Computed values

Within DFT (PBE), a L11 CuNi(11-20) slab (slab thickness = 6.2 Å) is found to have a calculated band gap of 0.00 eV. Within DFT (PBEsol), a neutral oxygen vacancy (6-fold site) in hexagonal Gd2O3 (supercell size: 30 atoms) is found to have a net spin magnetization integrated over the cell of 84 μ_B and a maximum spin magnetic moment on a single atom of 6.750 μ_B.